Relaxed structures from a DFT study of Si on C's site near the interface of nitrided SiO2 on the polar faces of 4H-SiC

They can include metastable forms and reference structures, such as a clean host or a free molecule. Learned potentials proposed many of the starting structures, and made any amorphous part.

A periodic cell (C82H3N13O62Si123, charge +1, net moment 1 μB), relaxed in r2SCAN:
283
Lattice="11.0972 0 0 -0.4268 11.089 0 -0.4669 -0.38 26.8402" pbc="T T T"
C 7.982 0.69 0.538
C 2.026 2.045 0.708
C 3.285 7.277 0.696
C 0.207 7.937 0.69
C 10.129 2.925 0.788
C 6.343 6.5 0.753
N 5.006 1.362 0.916
C 1.217 5.044 0.854
N 8.377 8.771 0.88
N 5.407 9.551 0.857
N 2.45 10.234 0.934
N 10.543 10.956 0.89
N 7.096 3.592 0.965
N 4.196 4.269 0.966
N 9.253 5.809 1.001
Si 7.104 9.993 1.238
Si 1.577 0.309 1.346
Si 9.728 1.122 1.293
Si 6.681 1.888 1.342
Si 3.758 2.573 1.348
Si 5.03 7.837 1.268
Si 1.994 8.537 1.328
Si 10.046 9.275 1.288
Si 4.14 10.742 1.346
Si 0.764 3.317 1.412
Si 8.778 4.12 1.419
Si 5.844 4.761 1.426
Si 2.946 5.499 1.414
Si 8.052 7.061 1.393
Si -0.155 6.234 1.458
C 1.581 0.361 3.239
C 9.686 1.118 3.202
C 6.712 1.84 3.235
C 3.717 2.573 3.249
C 4.999 7.754 3.188
C 1.995 8.48 3.225
C 10.128 9.223 3.204
C 7.132 10.011 3.171
C 4.146 10.716 3.237
C 0.749 3.316 3.282
C 8.834 4.07 3.29
C 5.86 4.809 3.296
C 2.886 5.544 3.285
C -0.115 6.267 3.31
C 7.986 7.038 3.27
Si 6.707 8.279 3.84
Si 3.716 8.988 3.844
Si 8.839 10.472 3.827
Si 6.281 0.122 3.859
Si 3.291 0.852 3.873
Si 0.302 1.588 3.867
Si 8.41 2.336 3.875
Si 5.429 3.071 3.886
Si 2.457 3.808 3.897
Si 10.551 4.54 3.908
Si 7.562 5.31 3.909
Si 4.587 6.043 3.89
Si 1.596 6.766 3.892
Si 9.695 7.518 3.89
Si 0.725 9.722 3.857
C 8.84 10.464 5.737
C 6.285 0.118 5.764
C 3.298 0.853 5.773
C 0.305 1.589 5.766
C 8.417 2.332 5.774
C 5.436 3.073 5.781
C 2.453 3.808 5.785
C 10.555 4.543 5.791
C 7.566 5.302 5.796
C 4.586 6.04 5.783
C 1.596 6.766 5.785
C 9.698 7.512 5.781
C 6.708 8.261 5.751
C 3.722 8.982 5.755
C 0.734 9.718 5.758
Si 1.588 0.354 6.371
Si 9.695 1.093 6.374
Si 6.712 1.84 6.396
Si 3.733 2.577 6.396
Si 0.743 3.313 6.393
Si 8.841 4.062 6.394
Si 5.86 4.803 6.406
Si 2.88 5.534 6.394
Si -0.118 6.273 6.389
Si 7.989 7.028 6.4
Si 5.011 7.763 6.385
Si 2.017 8.491 6.387
Si 10.12 9.24 6.375
Si 7.136 9.977 6.38
Si 4.154 10.709 6.381
C 1.592 0.352 8.261
C 9.697 1.088 8.267
C 6.713 1.843 8.294
C 3.74 2.578 8.288
C 0.746 3.314 8.288
C 8.841 4.065 8.277
C 5.861 4.799 8.304
C 2.884 5.524 8.28
C -0.119 6.269 8.272
C 7.996 7.021 8.302
C 5.019 7.755 8.275
C 2.018 8.486 8.291
C 10.118 9.243 8.266
C 7.135 9.97 8.283
C 4.158 10.707 8.282
Si 7.986 0.604 8.9
Si 5.008 1.341 8.923
Si 2.041 2.066 8.88
Si 10.11 2.822 8.861
Si 7.145 3.571 8.924
Si 4.161 4.301 8.937
Si 1.174 5.06 8.897
Si 9.282 5.782 8.923
Si 6.289 6.525 8.932
Si 3.324 7.241 8.889
Si 0.279 7.995 8.882
Si 8.42 8.749 8.919
Si 5.429 9.469 8.919
Si 2.45 10.223 8.887
Si -0.537 10.955 8.892
C 10.107 2.814 10.732
C -0.104 -0.127 10.811
C 7.976 0.602 10.803
C 5.005 1.335 10.831
C 2.051 2.049 10.767
C 7.16 3.575 10.828
C 1.18 5.061 10.799
C 9.296 5.779 10.836
C 6.298 6.524 10.841
C 3.334 7.226 10.771
C 0.254 7.992 10.764
C 8.422 8.759 10.824
C 5.421 9.458 10.831
C 2.454 10.214 10.802
C 4.169 4.301 10.854
Si 0.739 3.293 11.225
Si 2 8.444 11.232
Si 1.612 0.338 11.415
Si 9.683 1.103 11.353
Si 6.71 1.855 11.433
Si 8.882 4.051 11.442
Si 8.014 7.025 11.439
Si 7.119 9.969 11.44
Si 3.732 2.575 11.457
Si 5.89 4.801 11.479
Si 2.882 5.539 11.476
Si -0.097 6.278 11.486
Si 5.008 7.733 11.49
Si 10.123 9.253 11.461
Si 4.159 10.692 11.461
C 0.739 3.244 13.029
C 9.674 1.106 13.279
C 6.712 1.87 13.306
C 8.049 7.034 13.308
C 7.083 9.987 13.328
C 3.728 2.568 13.373
C 8.934 4.034 13.379
C 5.95 4.806 13.399
C 2.922 5.477 13.383
C -0.105 6.273 13.439
C 5.062 7.692 13.443
Si 1.906 8.229 13.401
C 10.053 9.315 13.392
C 4.159 10.699 13.365
C 1.603 0.365 13.493
Si 0.292 1.598 13.535
Si 8.413 2.352 13.925
Si 2.33 3.744 13.89
Si -0.364 4.438 13.947
Si 7.699 5.32 13.948
Si 8.743 10.504 13.934
Si 6.267 0.161 13.951
Si 3.358 0.86 14.02
Si 5.46 3.11 14.004
Si 9.705 7.576 13.988
Si 6.763 8.232 13.978
Si 4.612 5.943 14.051
Si 3.864 8.973 14.072
Si 0.574 9.794 14.208
Si 1.52 6.122 14.562
C 1.103 4.342 15.222
H 6.78 8.256 15.459
O 3.63 0.962 15.642
O 8.429 2.163 15.556
O 8.008 5.446 15.559
O 8.537 10.727 15.564
N 6.299 0.411 15.693
O 4.557 5.665 15.691
N 9.546 7.784 15.701
O 3.54 9.017 15.691
N 5.388 3.093 15.762
N 0.68 9.534 15.949
N 1.662 6.885 16.118
Si 7.92 0.743 16.21
Si 5.052 1.46 16.317
H 1.125 4.168 16.291
Si 2.13 8.561 16.397
Si 8.981 6.356 16.489
Si 5.02 4.493 16.747
Si 10.425 8.82 16.795
O 10.333 5.515 16.884
Si 0.578 6.341 17.378
O 6.129 5.18 17.717
O 8.15 6.868 17.74
O 7.895 0.872 17.783
O 3.914 3.933 17.828
O 4.882 1.517 17.928
O -0.033 7.773 17.868
O 2.515 8.638 17.937
O 9.624 9.73 17.868
Si 6.847 6.373 18.545
O 5.9 7.674 18.723
O 0.353 0.601 18.771
Si 3.991 2.608 18.781
O 1.163 5.716 18.755
O 2.503 2.035 19.015
Si 9.998 10.514 19.237
Si 7.619 0.432 19.314
O 6.074 10.338 19.37
Si 2.469 8.937 19.509
Si 1.711 0.795 19.642
O 2.143 10.514 19.638
O 9.044 -0.073 19.843
Si 5.545 8.842 19.792
O 7.449 5.825 19.93
O 7.364 1.797 20.136
O 3.965 8.793 20.08
O 4.638 2.847 20.229
O 10.137 6.281 20.201
Si 0.678 6.436 20.158
O 1.442 7.89 20.218
O -0.401 9.834 20.568
Si 8.795 5.554 20.791
O 8.92 3.925 20.9
O 1.264 0.97 21.203
O 6.254 8.419 21.174
Si 7.903 2.74 21.36
O 1.191 5.646 21.465
Si 5.119 2.65 21.76
Si 0.164 10.707 21.844
O 6.538 3.417 21.939
O 7.566 10.431 22.148
O 5.427 1.104 22.159
O 8.535 6.177 22.245
O 8.636 1.836 22.492
Si 6.592 9.209 22.528
O 10.488 0.007 22.823
O 3.957 3.151 22.752
O 1.264 9.947 22.764
Si 8.937 0.326 23.003
Si 1.282 5.781 23.063
O 5.282 9.824 23.24
Si 5.261 0.256 23.529
Si 7.7 6.636 23.524
O 2.348 6.921 23.468
O 7.316 8.193 23.512
O 1.802 4.374 23.629
O 6.367 5.728 23.665
O -0.123 6.146 23.753
O 3.7 0.251 23.857
Si 3.175 3.663 24.062
Si 2.026 10.372 24.138
O 8.577 -0.001 24.564
O 4.585 7.329 24.741
O 6.112 0.88 24.783
O 4.189 4.682 24.802
Si 5.282 5.865 24.841
O 8.605 6.529 24.84
Si 2.988 7.541 24.804
O 2.569 9.077 24.913
O 1.489 0.125 25.117
O 2.66 2.516 25.081
Si 10.098 6.048 25.109
O -0.055 2.16 25.199
O 8.261 2.36 25.343
Si 7.577 0.865 25.508
O 9.967 4.462 25.459
Si 1.419 1.645 25.672
Si 9.728 2.902 25.809
O 2.5 6.718 26.124
O -0.3 7.137 26.126
O 6.138 5.842 26.207
H 0.792 4.671 26.603

A periodic cell (C82H3N13O62Si123, charge +1, net moment 1 μB), relaxed in r2SCAN:
283
Lattice="11.0972 0 0 -0.4268 11.089 0 -0.4669 -0.38 26.8402" pbc="T T T"
C 7.99 0.702 0.54
C 2.03 2.058 0.713
C 3.291 7.289 0.694
C 0.214 7.951 0.689
C 10.134 2.94 0.792
C 6.347 6.515 0.754
N 5.012 1.378 0.918
C 1.221 5.059 0.857
N 8.382 8.787 0.882
N 5.412 9.566 0.86
N 2.457 10.25 0.938
N 10.549 10.972 0.894
N 7.102 3.608 0.967
N 4.2 4.285 0.968
N 9.258 5.825 1.003
Si 7.111 10.008 1.242
Si 9.734 1.136 1.298
Si 6.687 1.903 1.343
Si 5.035 7.853 1.271
Si 2.001 8.552 1.327
Si 10.053 9.29 1.289
Si 1.582 0.324 1.353
Si 3.764 2.588 1.351
Si 0.769 3.332 1.416
Si 8.783 4.136 1.422
Si 5.849 4.777 1.429
Si 2.951 5.514 1.418
Si 8.057 7.077 1.395
Si 4.147 10.759 1.35
Si -0.15 6.25 1.461
C 1.586 0.378 3.245
C 9.691 1.134 3.206
C 6.719 1.857 3.237
C 5.004 7.773 3.191
C 2.002 8.498 3.225
C 10.134 9.24 3.206
C 7.138 10.029 3.176
C 4.152 10.733 3.242
C 3.722 2.591 3.251
C 0.753 3.334 3.285
C 8.84 4.088 3.293
C 5.865 4.827 3.297
C 2.891 5.562 3.288
C -0.11 6.286 3.313
C 7.99 7.056 3.272
Si 6.711 8.298 3.845
Si 3.721 9.006 3.849
Si 8.846 10.488 3.833
Si 6.288 0.14 3.864
Si 3.297 0.87 3.878
Si 0.307 1.605 3.871
Si 8.416 2.353 3.879
Si 5.435 3.089 3.889
Si 2.462 3.826 3.899
Si 10.556 4.559 3.911
Si 7.566 5.329 3.911
Si 4.594 6.062 3.891
Si 1.601 6.786 3.895
Si 9.699 7.538 3.894
Si 0.731 9.738 3.862
C 8.847 10.482 5.745
C 6.292 0.138 5.769
C 3.302 0.872 5.777
C 0.309 1.609 5.767
C 8.424 2.351 5.778
C 5.443 3.092 5.783
C 2.458 3.828 5.786
C 10.56 4.566 5.794
C 7.569 5.325 5.798
C 4.593 6.062 5.782
C 1.601 6.789 5.789
C 9.701 7.537 5.785
C 6.712 8.283 5.758
C 3.726 9.003 5.762
C 0.739 9.736 5.765
Si 1.59 0.374 6.375
Si 9.701 1.111 6.381
Si 6.72 1.859 6.402
Si 3.739 2.598 6.397
Si 0.747 3.334 6.395
Si 8.845 4.084 6.395
Si 5.864 4.823 6.408
Si 2.888 5.555 6.39
Si -0.116 6.3 6.389
Si 7.993 7.05 6.404
Si 5.014 7.784 6.391
Si 2.022 8.512 6.398
Si 10.127 9.261 6.389
Si 7.143 9.999 6.39
Si 4.159 10.73 6.385
C 1.591 0.374 8.259
C 9.704 1.105 8.269
C 6.722 1.863 8.299
C 3.746 2.6 8.286
C 0.749 3.338 8.286
C 8.841 4.089 8.274
C 5.862 4.821 8.305
C 2.892 5.549 8.271
C -0.119 6.302 8.272
C 8 7.046 8.308
C 5.022 7.778 8.285
C 2.025 8.512 8.314
C 10.128 9.267 8.291
C 7.143 9.995 8.295
C 4.165 10.731 8.285
Si -0.103 -0.104 8.922
Si 8 0.63 8.923
Si 5.016 1.367 8.924
Si 2.046 2.082 8.879
Si 10.106 2.838 8.858
Si 7.145 3.593 8.924
Si 4.159 4.322 8.937
Si 1.18 5.095 8.877
Si 9.284 5.803 8.923
Si 6.294 6.545 8.932
Si 3.329 7.255 8.895
Si 0.288 8.018 8.901
Si 8.427 8.773 8.933
Si 5.437 9.495 8.924
Si 2.453 10.266 8.895
C 10.097 2.836 10.713
C 1.183 5.108 10.749
C -0.097 -0.096 10.845
C 8.001 0.635 10.828
C 5.011 1.365 10.83
C 2.053 2.069 10.752
C 7.151 3.599 10.825
C 9.293 5.8 10.836
C 6.301 6.543 10.84
C 3.338 7.234 10.796
C 0.269 8.013 10.824
C 8.433 8.781 10.84
C 5.429 9.483 10.84
C 2.453 10.276 10.804
C 4.16 4.322 10.858
Si 0.741 3.336 11.148
Si 2.046 8.505 11.181
Si 9.717 1.148 11.436
Si 6.716 1.878 11.435
Si 8.875 4.062 11.434
Si 8.016 7.046 11.439
Si 7.134 10.004 11.449
Si 4.164 10.729 11.447
Si 1.592 0.4 11.503
Si 3.719 2.591 11.458
Si 5.878 4.82 11.475
Si 2.857 5.528 11.491
Si -0.101 6.268 11.492
Si 5.016 7.751 11.475
Si 10.131 9.292 11.491
C 0.732 3.346 12.874
C 9.723 1.178 13.342
C 6.697 1.898 13.309
C 8.031 7.049 13.311
C 7.101 10.016 13.342
C 3.706 2.584 13.371
C 8.898 4.043 13.357
C 5.916 4.826 13.394
C 5.026 7.698 13.428
Si 1.88 8.444 13.36
C 10.075 9.329 13.428
C 4.166 10.742 13.365
C 1.568 0.492 13.546
C 2.857 5.427 13.459
C -0.143 6.221 13.472
Si 0.337 1.881 13.907
Si 8.407 2.364 13.937
Si 2.228 3.686 13.887
Si -0.394 4.37 13.9
Si 7.669 5.322 13.933
Si 6.285 0.199 13.954
Si 3.334 0.896 14.038
Si 5.43 3.126 13.999
Si 9.692 7.578 14.006
Si 6.762 8.259 13.98
Si 3.946 9.049 14.042
Si 8.776 10.572 13.958
Si 4.573 5.935 14.08
Si 1.547 6.472 14.279
Si 0.57 9.94 14.269
C 0.728 3.317 15.202
H 6.739 8.268 15.461
O 8.39 2.195 15.577
O 7.937 5.43 15.551
O 3.437 8.904 15.587
O 8.55 10.743 15.597
N 6.305 0.415 15.698
O 3.644 0.958 15.657
O 4.57 5.688 15.72
N 9.506 7.737 15.717
N 5.375 3.106 15.759
N 1.604 6.698 16.011
N 0.675 9.442 15.973
Si 7.925 0.763 16.222
Si 5.063 1.472 16.317
H 0.711 3.285 16.291
Si 2.072 8.387 16.358
Si 8.961 6.282 16.471
Si 5.008 4.49 16.76
O 10.314 5.395 16.783
Si 10.412 8.735 16.81
Si 0.554 6.193 17.309
O 7.903 0.869 17.796
O 3.891 3.918 17.827
O 6.11 5.156 17.752
O 8.191 6.762 17.774
O -0.009 7.644 17.814
O 4.916 1.523 17.929
O 2.582 8.392 17.866
O 9.641 9.625 17.912
Si 6.851 6.343 18.564
O 1.124 5.599 18.711
O 5.937 7.673 18.706
O 0.288 0.579 18.786
Si 3.975 2.582 18.765
O 2.501 1.954 18.94
Si 7.603 0.406 19.312
O 6.036 10.333 19.35
Si 9.976 10.459 19.259
Si 2.466 8.829 19.41
O 2.079 10.396 19.409
Si 1.71 0.709 19.561
O 9.006 -0.155 19.844
Si 5.536 8.831 19.773
O 7.417 5.818 19.972
O 3.949 8.762 20.032
O 7.357 1.763 20.145
Si 0.662 6.36 20.11
O 1.431 7.812 20.145
O 4.585 2.817 20.229
O 10.121 6.228 20.172
O -0.404 9.793 20.586
Si 8.782 5.526 20.797
O 8.899 3.898 20.895
O 1.38 0.865 21.152
O 6.237 8.429 21.163
Si 7.879 2.72 21.362
O 1.177 5.616 21.448
Si 5.091 2.631 21.753
Si 0.19 10.678 21.84
O 6.509 3.403 21.918
O 5.408 1.088 22.159
O 7.586 10.413 22.167
O 8.557 6.152 22.256
O 8.608 1.832 22.506
Si 6.593 9.201 22.524
O 10.511 0.064 22.781
O 3.939 3.139 22.751
O 1.253 9.915 22.796
Si 8.952 0.328 23.005
Si 1.278 5.776 23.047
O 5.286 9.815 23.241
Si 5.263 0.244 23.534
Si 7.71 6.617 23.526
O 2.344 6.918 23.453
O 7.311 8.169 23.495
O 1.799 4.375 23.629
O 6.383 5.702 23.672
O -0.121 6.15 23.748
O 3.704 0.232 23.877
Si 3.17 3.661 24.063
Si 2.025 10.358 24.16
O 8.612 0.005 24.572
O 4.586 7.318 24.709
O 6.131 0.87 24.774
O 4.194 4.673 24.797
Si 5.287 5.857 24.837
O 8.614 6.537 24.844
Si 2.989 7.527 24.794
O 2.567 9.06 24.931
O 1.489 0.122 25.13
O 2.659 2.514 25.082
Si 10.108 6.055 25.109
O -0.053 2.161 25.203
O 8.267 2.367 25.344
Si 7.594 0.867 25.507
O 9.976 4.469 25.459
Si 1.419 1.646 25.679
Si 9.733 2.91 25.812
O 2.519 6.703 26.121
O -0.289 7.147 26.124
O 6.134 5.856 26.207
H 0.798 4.686 26.607

A periodic cell (C82H3N13O62Si123, charge +2), relaxed in r2SCAN:
283
Lattice="11.0972 0 0 -0.4268 11.089 0 -0.4669 -0.38 26.8402" pbc="T T T"
C 8.004 0.707 0.545
C 2.042 2.064 0.719
C 3.305 7.295 0.701
C 0.227 7.956 0.697
C 10.146 2.945 0.799
C 6.361 6.519 0.76
N 5.025 1.382 0.926
C 1.235 5.063 0.866
N 8.397 8.791 0.891
N 5.427 9.571 0.869
N 2.47 10.255 0.947
N 10.562 10.976 0.903
N 7.116 3.613 0.977
N 4.214 4.289 0.976
N 9.272 5.829 1.014
Si 7.125 10.013 1.246
Si 9.747 1.141 1.302
Si 6.702 1.907 1.347
Si 5.049 7.858 1.275
Si 2.014 8.557 1.333
Si 10.067 9.295 1.295
Si 1.596 0.329 1.357
Si 3.776 2.593 1.354
Si 0.781 3.337 1.422
Si 8.797 4.14 1.43
Si 5.863 4.781 1.434
Si 2.965 5.519 1.422
Si 8.071 7.081 1.4
Si 4.16 10.763 1.355
Si -0.136 6.255 1.467
C 9.706 1.137 3.216
C 6.733 1.86 3.244
C 5.018 7.776 3.199
C 2.016 8.502 3.236
C 10.149 9.243 3.216
C 7.154 10.032 3.186
C 1.6 0.381 3.254
C 3.735 2.594 3.259
C 0.766 3.338 3.295
C 8.855 4.092 3.304
C 5.879 4.83 3.305
C 2.904 5.566 3.296
C -0.096 6.291 3.324
C 8.005 7.06 3.282
C 4.166 10.737 3.25
Si 6.726 8.301 3.849
Si 8.862 10.49 3.84
Si 6.303 0.143 3.867
Si 3.31 0.873 3.881
Si 0.321 1.609 3.877
Si 8.431 2.356 3.883
Si 5.449 3.091 3.891
Si 2.476 3.83 3.903
Si 10.571 4.565 3.919
Si 7.58 5.332 3.916
Si 4.607 6.065 3.895
Si 1.615 6.79 3.901
Si 9.714 7.542 3.901
Si 3.735 9.009 3.853
Si 0.745 9.742 3.868
C 6.308 0.139 5.777
C 3.316 0.875 5.785
C 0.324 1.612 5.778
C 8.44 2.353 5.786
C 5.457 3.093 5.789
C 2.471 3.833 5.795
C 10.576 4.574 5.81
C 7.584 5.326 5.805
C 4.606 6.063 5.791
C 1.615 6.793 5.803
C 9.717 7.539 5.799
C 6.727 8.284 5.767
C 3.741 9.005 5.773
C 0.755 9.738 5.779
C 8.866 10.481 5.76
Si 1.605 0.378 6.38
Si 9.716 1.112 6.386
Si 6.736 1.862 6.401
Si 3.753 2.601 6.397
Si 0.761 3.337 6.4
Si 8.859 4.086 6.398
Si 5.878 4.823 6.407
Si 2.903 5.558 6.395
Si -0.099 6.308 6.403
Si 8.008 7.051 6.407
Si 5.029 7.784 6.392
Si 2.038 8.515 6.402
Si 10.147 9.258 6.402
Si 7.159 9.999 6.392
Si 4.174 10.734 6.386
C 1.605 0.374 8.273
C 9.718 1.104 8.278
C 6.738 1.864 8.303
C 3.757 2.602 8.29
C 0.762 3.34 8.297
C 8.857 4.092 8.282
C 5.874 4.819 8.308
C 2.905 5.552 8.285
C -0.099 6.313 8.304
C 8.016 7.045 8.314
C 5.036 7.776 8.295
C 2.047 8.515 8.335
C 10.152 9.26 8.324
C 7.161 9.994 8.302
C 4.18 10.734 8.295
Si -0.091 -0.101 8.933
Si 8.014 0.63 8.924
Si 5.031 1.375 8.917
Si 2.058 2.084 8.883
Si 10.117 2.838 8.863
Si 7.159 3.594 8.923
Si 4.173 4.321 8.937
Si 1.194 5.093 8.889
Si 9.297 5.804 8.93
Si 6.311 6.539 8.925
Si 3.345 7.255 8.9
Si 0.326 8.024 8.932
Si 8.441 8.769 8.938
Si 5.455 9.495 8.918
Si 2.469 10.271 8.898
C 10.102 2.833 10.72
C 8.009 0.632 10.834
C 5.025 1.378 10.824
C 2.061 2.067 10.759
C 7.16 3.599 10.827
C 1.192 5.104 10.764
C 9.308 5.801 10.844
C 6.32 6.531 10.834
C 3.357 7.232 10.823
C 8.447 8.774 10.847
C 5.443 9.481 10.838
C 2.472 10.284 10.826
C -0.089 -0.098 10.859
C 4.166 4.319 10.861
C 0.335 8.025 10.945
Si 0.744 3.33 11.155
Si 2.126 8.528 11.206
Si 9.721 1.148 11.443
Si 6.727 1.88 11.434
Si 8.881 4.059 11.436
Si 8.027 7.038 11.438
Si 5.051 7.738 11.447
Si 7.146 10.002 11.448
Si 4.19 10.751 11.418
Si 1.593 0.406 11.51
Si 3.724 2.59 11.46
Si 5.883 4.811 11.472
Si 2.864 5.514 11.497
Si -0.092 6.248 11.52
Si 10.13 9.298 11.515
C 0.722 3.334 12.882
C 6.692 1.895 13.31
C 8.023 7.031 13.309
C 7.085 10.01 13.346
C 4.169 10.768 13.337
C 9.713 1.169 13.351
C 3.698 2.572 13.376
C 8.882 4.029 13.361
C 5.902 4.815 13.391
C 5.051 7.669 13.405
C 10.024 9.322 13.433
C 1.555 0.483 13.55
C 2.85 5.412 13.46
C -0.176 6.184 13.48
Si 1.85 8.437 13.502
Si 0.324 1.873 13.916
Si 8.398 2.354 13.944
Si 2.217 3.669 13.895
Si 10.678 4.346 13.907
Si 7.649 5.304 13.931
Si 4.046 9.068 13.881
Si 6.291 0.207 13.958
Si 3.316 0.891 14.043
Si 5.421 3.117 14.006
Si 9.67 7.557 14.011
Si 6.777 8.248 13.981
Si 8.749 10.567 13.966
Si 4.562 5.911 14.086
Si 1.497 6.405 14.262
Si 0.479 9.958 14.255
O 3.03 8.797 15.148
C 0.717 3.305 15.213
H 6.718 8.253 15.461
O 8.38 2.183 15.582
O 7.882 5.405 15.552
O 8.538 10.728 15.608
N 6.295 0.406 15.701
O 3.644 0.923 15.655
O 4.563 5.687 15.724
N 9.448 7.71 15.718
N 5.361 3.1 15.763
N 1.543 6.645 15.989
N 0.558 9.447 15.954
Si 7.919 0.755 16.236
Si 5.053 1.466 16.325
H 0.701 3.266 16.301
Si 1.881 8.34 16.34
Si 8.905 6.253 16.471
Si 4.999 4.487 16.772
O 10.256 5.37 16.788
Si 10.319 8.726 16.811
Si 0.506 6.145 17.297
O 0.044 7.659 17.748
O 2.676 8.491 17.706
O 7.907 0.866 17.804
O 3.877 3.914 17.827
O 6.096 5.157 17.765
O 8.176 6.751 17.782
O 4.898 1.518 17.931
O 9.576 9.567 17.959
Si 6.838 6.341 18.586
O 1.087 5.567 18.691
O 5.943 7.682 18.704
O 0.262 0.545 18.757
Si 3.953 2.577 18.769
O 2.471 1.957 18.909
Si 7.606 0.419 19.328
Si 2.489 8.846 19.297
O 6.044 10.344 19.345
O 2.066 10.397 19.314
Si 9.959 10.438 19.279
Si 1.691 0.699 19.521
Si 5.542 8.844 19.767
O 9.006 -0.138 19.869
O 7.412 5.829 19.989
O 1.458 7.808 20
O 3.946 8.777 19.957
O 7.355 1.785 20.139
Si 0.663 6.37 20.087
O 4.56 2.802 20.232
O 10.12 6.25 20.155
O -0.401 9.77 20.588
Si 8.788 5.54 20.803
O 8.905 3.913 20.893
O 1.388 0.84 21.115
O 6.205 8.445 21.171
Si 7.877 2.738 21.361
O 1.19 5.682 21.441
Si 5.09 2.634 21.755
Si 0.194 10.672 21.836
O 6.502 3.422 21.9
O 5.424 1.097 22.165
O 7.577 10.424 22.166
O 8.575 6.165 22.261
O 8.601 1.844 22.502
Si 6.585 9.212 22.533
O 10.509 0.078 22.757
O 3.944 3.142 22.754
O 1.255 9.923 22.802
Si 8.95 0.339 22.998
Si 1.29 5.805 23.048
O 5.285 9.825 23.259
Si 5.267 0.258 23.544
Si 7.721 6.628 23.532
O 2.358 6.939 23.462
O 7.316 8.178 23.489
O 1.81 4.393 23.602
O 6.396 5.71 23.678
O -0.109 6.166 23.752
O 3.705 0.253 23.873
Si 3.173 3.677 24.06
Si 2.033 10.371 24.164
O 8.618 0.018 24.567
O 4.602 7.329 24.722
O 6.136 0.881 24.785
O 4.197 4.689 24.795
Si 5.298 5.865 24.842
O 8.626 6.554 24.849
Si 3.006 7.545 24.804
O 2.585 9.079 24.936
O 1.496 0.133 25.135
O 2.656 2.537 25.085
Si 10.119 6.067 25.114
O -0.047 2.17 25.208
O 8.275 2.377 25.352
Si 7.603 0.876 25.509
O 9.986 4.481 25.465
Si 1.426 1.657 25.682
Si 9.741 2.921 25.817
O 2.529 6.72 26.128
O -0.276 7.154 26.134
O 6.144 5.854 26.214
H 0.808 4.691 26.615
